DFT results

amorphous indium zinc oxide with an atomic In:Zn ratio of 5:1, In atom (bonded to 5 O; to 6 O without the defect; 2.50 Å from the defect) at interstitial H (charge -1; as a hydroxyl; nearest metals In at 2.5 Å, In at 2.5 Å, In at 2.6 Å, In at 2.9 Å and In at 2.9 Å)
functional: r2SCAN
remark: such values missed their lab check, which had only other elements; a learned potential made the glass; the structure isn't a minimum in HSE06; it may ionize in a larger cell; metals trap two of the electrons, and in HSE06 such forms are almost never as stable as charge +1; includes a lasting rearrangement of the glass
¹¹⁵In NMR quadrupolar coupling parameter C_Q: -214 MHz
quadrupolar asymmetry parameter ηQ: 0.40

amorphous In-Ga-Zn-O (In:Ga:Zn = 3:1:1), In atom (bonded to 6 O; 3.57 Å from the defect) at an O vacancy (charge 0; the missing O was bonded to 1 In and 2 Ga; nearest metals In at 1.4 Å, Ga at 1.8 Å, Ga at 2.3 Å, In at 3.5 Å and In at 3.5 Å)
functional: r2SCAN
remark: such values missed their lab check, which had only other elements; a learned potential made the glass; it may ionize in a larger cell
¹¹⁵In NMR quadrupolar coupling parameter C_Q: 170 MHz
quadrupolar asymmetry parameter ηQ: 0.66

amorphous indium gallium oxide with an atomic In:Ga ratio of 2:1, In atom (bonded to 6 O at 2.10 to 2.42 Å), defect-free, quenched sample 5
functional: r2SCAN
remark: such values missed their lab check, which had only other elements; a learned potential made the glass
¹¹⁵In NMR quadrupolar coupling parameter C_Q: 193 MHz
quadrupolar asymmetry parameter ηQ: 0.59

amorphous In-Ga-Zn-O (In:Ga:Zn = 2:3:1), In atom (bonded to 5 O; 3.21 Å from the defect) at an O vacancy holding two H (charge 0; as two H on metals; the missing O was bonded to 1 In and 2 Ga; nearest metals Ga at 2.0 Å, In at 2.1 Å, Ga at 2.5 Å, In at 3.0 Å and Ga at 3.4 Å)
functional: r2SCAN
remark: such values missed their lab check, which had only other elements; a learned potential made the glass
¹¹⁵In NMR quadrupolar coupling parameter C_Q: 146 MHz
quadrupolar asymmetry parameter ηQ: 0.89

amorphous In-Ga oxide (In:Ga = 3:1), In atom (bonded to 6 O at 2.10 to 2.22 Å), defect-free, quenched sample 8
functional: r2SCAN
remark: such values missed their lab check, which had only other elements; a learned potential made the glass
¹¹⁵In NMR quadrupolar coupling parameter C_Q: 133 MHz
quadrupolar asymmetry parameter ηQ: 0.32

amorphous indium gallium oxide with an atomic In:Ga ratio of 1:5, In atom (bonded to 6 O; 2.92 Å from the defect) at interstitial H (charge +1; as a hydroxyl; nearest metals Ga at 2.5 Å, Ga at 2.6 Å, In at 2.8 Å, Ga at 2.8 Å and In at 2.9 Å)
functional: r2SCAN
remark: such values missed their lab check, which had only other elements; a learned potential made the glass
¹¹⁵In NMR quadrupolar coupling parameter C_Q: -262 MHz
quadrupolar asymmetry parameter ηQ: 0.66

amorphous In-Ga-Zn-O (In:Ga:Zn = 1:3:6), In atom (bonded to 5 O; to 6 O without the defect; 3.73 Å from the defect) at an O vacancy (charge 0; the missing O was bonded to 1 Ga and 3 Zn; nearest metals Zn at 1.4 Å, Ga at 1.6 Å, Zn at 2.4 Å, Zn at 2.6 Å and Zn at 3.3 Å)
functional: LAK on r²SCAN geometries
remark: such values missed their lab check, which had only other elements; a learned potential made the glass; includes a lasting rearrangement of the glass; the sign means little, as η is near 1
¹¹⁵In NMR quadrupolar coupling parameter C_Q: -199 MHz

amorphous indium gallium oxide with an atomic In:Ga ratio of 1:1, In atom (bonded to 6 O; to 5 O without the defect; 3.99 Å from the defect) at an O vacancy holding one H (charge -1; as H on metal; the missing O was bonded to 3 In and 1 Ga; nearest metals Ga at 1.7 Å, In at 2.0 Å, In at 2.4 Å, In at 2.7 Å and In at 2.9 Å)
functional: LAK on r²SCAN geometries
remark: such values missed their lab check, which had only other elements; a learned potential made the glass; the structure isn't a minimum in HSE06; it may ionize in a larger cell; metals trap two of the electrons, and in HSE06 such forms are almost never as stable as charge +1
¹¹⁵In NMR quadrupolar coupling parameter C_Q: -281 MHz

amorphous indium gallium oxide with an atomic In:Ga ratio of 1:2, In atom (bonded to 6 O at 2.12 to 2.38 Å), defect-free, quenched sample 3
functional: r2SCAN
remark: such values missed their lab check, which had only other elements; a learned potential made the glass; the sign means little, as η is near 1
¹¹⁵In NMR quadrupolar coupling parameter C_Q: 140 MHz
quadrupolar asymmetry parameter ηQ: 0.93

amorphous In-Ga-Zn oxide (In:Ga:Zn = 5:1:6), In atom (neighbours O at 2.11, 2.16, 2.17 and 2.21 Å; H at 1.77 Å; nearest metal Zn at 2.98 Å; 1.77 Å from the defect) at an O vacancy holding two H (charge 0; as two H on metals; the missing O was bonded to 1 In and 2 Zn; nearest metals Zn at 1.9 Å, In at 2.1 Å, Zn at 2.1 Å, Zn at 2.8 Å and Zn at 3.0 Å)
functional: HSE06 on r²SCAN geometries
remark: such values missed their lab check, which had only other elements; a learned potential made the glass; includes a lasting rearrangement of the glass
¹¹⁵In NMR quadrupolar coupling parameter C_Q: 351 MHz
quadrupolar asymmetry parameter ηQ: 0.55

amorphous In-Ga-Zn-O (In:Ga:Zn = 1:1:2), In atom (bonded to 5 O; to 6 O without the defect; 2.34 Å from the defect) at an O vacancy (charge +2; the missing O was bonded to 2 In and 2 Zn; nearest metals Zn at 2.3 Å, In at 2.3 Å, In at 2.3 Å, Zn at 2.8 Å and Zn at 3.2 Å)
functional: HSE06 on r²SCAN geometries
remark: such values missed their lab check, which had only other elements; a learned potential made the glass
¹¹⁵In NMR quadrupolar coupling parameter C_Q: -243 MHz

amorphous In2O3, In atom (bonded to 6 O; 2.74 Å from the defect) at interstitial H (charge +1; as a hydroxyl; nearest metals In at 2.6 Å, In at 2.7 Å, In at 3.1 Å, In at 3.3 Å and In at 3.4 Å)
functional: r2SCAN
remark: such values missed their lab check, which had only other elements; a learned potential made the glass; includes a lasting rearrangement of the glass
¹¹⁵In NMR quadrupolar coupling parameter C_Q: -264 MHz
quadrupolar asymmetry parameter ηQ: 0.84

amorphous indium zinc oxide with an atomic In:Zn ratio of 1:1, In atom (bonded to 4 O; 3.90 Å from the defect) at an O vacancy holding two H (charge 0; as two H on metals; the missing O was bonded to 3 In; nearest metals In at 1.9 Å, In at 2.3 Å, In at 2.4 Å, Zn at 3.2 Å and Zn at 3.3 Å)
functional: HSE06 on r²SCAN geometries
remark: such values missed their lab check, which had only other elements; a learned potential made the glass; includes a lasting rearrangement of the glass
¹¹⁵In NMR quadrupolar coupling parameter C_Q: -329 MHz

amorphous indium zinc oxide with an atomic In:Zn ratio of 2:1, In atom (bonded to 5 O at 2.07 to 2.22 Å), defect-free, quenched sample 5
functional: HSE06 on r²SCAN geometries
remark: such values missed their lab check, which had only other elements; a learned potential made the glass; the sign means little, as η is near 1
¹¹⁵In NMR quadrupolar coupling parameter C_Q: 112 MHz

amorphous In-Ga-Zn-O (In:Ga:Zn = 1:4:1), In atom (bonded to 5 O; to 4 O without the defect; 2.67 Å from the defect) at interstitial H (charge -1; as a hydroxyl; nearest metals Ga at 2.5 Å, In at 2.7 Å, In at 2.8 Å, In at 3.2 Å and Ga at 3.2 Å)
functional: r2SCAN
remark: such values missed their lab check, which had only other elements; a learned potential made the glass; metals trap two of the electrons, and in HSE06 such forms are almost never as stable as charge +1; the sign means little, as η is near 1
¹¹⁵In NMR quadrupolar coupling parameter C_Q: -147 MHz
quadrupolar asymmetry parameter ηQ: 0.96

amorphous In-Ga-Zn-O (In:Ga:Zn = 5:1:3), In atom (bonded to 5 O; 2.51 Å from the defect) at two interstitial H from a split H2 (charge 0; as one H on metal and a hydroxyl; the metals nearest to either H are Zn at 1.7 Å, Zn at 2.0 Å, In at 2.5 Å, In at 2.6 Å and In at 2.6 Å)
functional: LAK on r²SCAN geometries
remark: such values missed their lab check, which had only other elements; a learned potential made the glass; the sign means little, as η is near 1
¹¹⁵In NMR quadrupolar coupling parameter C_Q: 220 MHz

amorphous In-Zn oxide (In:Zn = 1:2), In atom (bonded to 6 O; 3.78 Å from the defect) at an O vacancy holding one H (charge -1; as H on metal; the missing O was bonded to 2 In and 2 Zn; nearest metals Zn at 1.9 Å, In at 2.1 Å, Zn at 2.4 Å, In at 2.5 Å and Zn at 2.9 Å)
functional: LAK on r²SCAN geometries
remark: such values missed their lab check, which had only other elements; a learned potential made the glass; it may ionize in a larger cell; metals trap two of the electrons, and in HSE06 such forms are almost never as stable as charge +1; includes a lasting rearrangement of the glass; the sign means little, as η is near 1
¹¹⁵In NMR quadrupolar coupling parameter C_Q: 99 MHz

amorphous In-Ga-Zn-O (In:Ga:Zn = 4:1:1), In atom (bonded to 5 O; to 6 O without the defect; 2.46 Å from the defect) at an O vacancy with one H 3.6 Å away (charge -1; as H on metal; the missing O was bonded to 2 In, 1 Ga and 1 Zn; the metals nearest to the vacant site are Zn at 1.8 Å, In at 1.8 Å, Zn at 2.5 Å, In at 2.7 Å and In at 3.5 Å)
functional: HSE06 on r²SCAN geometries
remark: such values missed their lab check, which had only other elements; a learned potential made the glass; it may ionize in a larger cell; metals trap two of the electrons, and in HSE06 such forms are almost never as stable as charge +1
¹¹⁵In NMR quadrupolar coupling parameter C_Q: 320 MHz

amorphous In-Ga-Zn oxide (In:Ga:Zn = 2:1:3), In atom (neighbours O at 2.07, 2.11, 2.12, 2.22 and 2.52 Å; nearest metal Zn at 3.02 Å; 3.57 Å from the defect) at an O vacancy (charge +2; the missing O was bonded to 3 In and 1 Zn; nearest metals In at 2.1 Å, In at 2.4 Å, In at 2.7 Å, Zn at 2.8 Å and Zn at 3.4 Å)
functional: r2SCAN
remark: such values missed their lab check, which had only other elements; a learned potential made the glass; includes a lasting rearrangement of the glass
¹¹⁵In NMR quadrupolar coupling parameter C_Q: -227 MHz
quadrupolar asymmetry parameter ηQ: 0.63

amorphous In-Ga-Zn-O (In:Ga:Zn = 2:1:2), In atom (bonded to 4 O and 1 H; to 5 O without the defect; 1.82 Å from the defect) at an O vacancy with one H 2.2 Å away (charge -1; as H on metal; the missing O was bonded to 2 In and 1 Zn; the metals nearest to the vacant site are Zn at 1.7 Å, In at 2.0 Å, In at 2.4 Å, Zn at 2.9 Å and Ga at 3.5 Å)
functional: r2SCAN
remark: such values missed their lab check, which had only other elements; a learned potential made the glass; metals trap two of the electrons, and in HSE06 such forms are almost never as stable as charge +1
¹¹⁵In NMR quadrupolar coupling parameter C_Q: 266 MHz
quadrupolar asymmetry parameter ηQ: 0.77

amorphous In-Ga-Zn-O (In:Ga:Zn = 3:2:1), In atom (bonded to 5 O; 3.34 Å from the defect) at an O vacancy with two H 2.1 and 4.1 Å away (charge +2; as one H on metal and a hydroxyl; the missing O was bonded to 1 In and 2 Ga; the metals nearest to the vacant site are Ga at 2.4 Å, In at 2.5 Å, Ga at 2.6 Å, In at 3.2 Å and In at 3.3 Å)
functional: LAK on r²SCAN geometries
remark: such values missed their lab check, which had only other elements; a learned potential made the glass
¹¹⁵In NMR quadrupolar coupling parameter C_Q: -202 MHz

amorphous In-Ga-Zn-O (In:Ga:Zn = 10:1:1), In atom (bonded to 6 O at 2.06 to 2.37 Å), defect-free, quenched sample 5
functional: HSE06 on r²SCAN geometries
remark: such values missed their lab check, which had only other elements; a learned potential made the glass
¹¹⁵In NMR quadrupolar coupling parameter C_Q: 374 MHz

amorphous indium zinc oxide with an atomic In:Zn ratio of 1:3, In atom (bonded to 6 O at 2.05 to 2.47 Å), defect-free, quenched sample 5
functional: r2SCAN
remark: such values missed their lab check, which had only other elements; a learned potential made the glass
¹¹⁵In NMR quadrupolar coupling parameter C_Q: -348 MHz
quadrupolar asymmetry parameter ηQ: 0.81

amorphous In-Ga-Zn oxide (In:Ga:Zn = 2:1:1), In atom (bonded to 6 O; 3.32 Å from the defect) at an O vacancy with one H 2.6 Å away (charge -1; as H on metal; the missing O was bonded to 3 In; the metals nearest to the vacant site are In at 1.7 Å, In at 1.8 Å, In at 2.3 Å, In at 3.1 Å and Ga at 3.4 Å)
functional: r2SCAN
remark: such values missed their lab check, which had only other elements; a learned potential made the glass; it may ionize in a larger cell; metals trap two of the electrons, and in HSE06 such forms are almost never as stable as charge +1
¹¹⁵In NMR quadrupolar coupling parameter C_Q: 221 MHz
quadrupolar asymmetry parameter ηQ: 0.81